First-principles data

Formula; Symmetry; Theory; Energy of formation [eV per atom]; measured
Al3CrO6; R3, rhombohedral; r2SCAN; -3.1; -
orthorhombic MnAl6; -; r2SCAN; -0.1; formation enthalpy = -21.6 kcal/mol (298 K)